DFT results

compound	space group	functional	formation energy [eV per atom]	experiment
LaRu$_2$Ge$_2$	#139	DFT-r2SCAN	-0.74	-
LiCuIn2Se4	I-4	DFT-r2SCAN	-0.80	-
Ca$_4$MgO$_5$	#12	DFT-r2SCAN	-3.11	-
Fe$_2$TaAl	#123	DFT-r2SCAN	-0.19	-
Al$_2$Se$_2$S	#9	DFT-r2SCAN	-1.08	-
K$_2$ZrSi$_3$O$_9$	#176	r2SCAN+rVV10	-3.10	formation enthalpy -4569.9 kJ/mol (wadeite, 298 K, drop-solution calorimetry)
Ir$_3$Te$_8$	#148	r2SCAN+rVV10	-0.30	-
Sr$_2$V$_3$O$_9$	#9	r2SCAN+U	-2.85	-
nickelskutterudite (NiAs3)	Im-3	r2SCAN+rVV10	-0.20	-
Ba$_3$FeSbO$_7$	#107	DFT-r2SCAN	-2.44	-
GeV$_3$O$_9$	#9	r2SCAN+U	-2.19	-
Cs2HgSnSe4	I-42m	DFT-r2SCAN	-0.89	-
NaSr4B3N6	Im-3m	DFT-r2SCAN	-1.26	-
K$_2$Ca$_3$I$_8$	#12	r2SCAN+rVV10	-1.78	-
stannite Ag$_2$CdGeSe$_4$	-	r2SCAN+rVV10	-0.34	-
LiRh	#187	DFT-r2SCAN	-0.18	-
LaTi2Pd2	C2/m	DFT-r2SCAN	-0.43	-
LaAu$_2$	#191	DFT-r2SCAN	-0.89	-
Ba$_2$Ni$_5$Ge$_4$	#12	DFT-r2SCAN	-0.47	-
Ti4Os5Al	P4/mmm	DFT-r2SCAN	-0.76	-
La2NiCu3	Imm2	DFT-r2SCAN	-0.20	-
GdGaO$_3$	#62	DFT-r2SCAN	-2.94	-
Pd$_4$InSi	#62	DFT-r2SCAN	-0.62	-
B1 ZnO	-	DFT-r2SCAN	-1.53	ZnO (P63mc): formation enthalpy -350.46 kJ/mol (single crystal, 298.15 K, calorimetry)
SiICl2	P-1	rev-vdW-DF2	-0.93	-
Fe$_4$Al$_3$	#139	DFT-r2SCAN	-0.20	-
Ra$_3$La(CN$_2$)$_2$F$_5$	#8	DFT-HSE06	-2.35	-
Sc$_3$VO$_6$	#206	r2SCAN+U+rVV10	-3.58	-
MgFeCrO4	Imma	r2SCAN+U+rVV10	-2.35	-
Pd$_5$Se$_4$	#14	DFT-r2SCAN	-0.33	-
La$_8$SnSb$_5$	#82	r2SCAN+rVV10	-1.27	-
MgGeP2	I-42d	DFT-r2SCAN	-0.40	-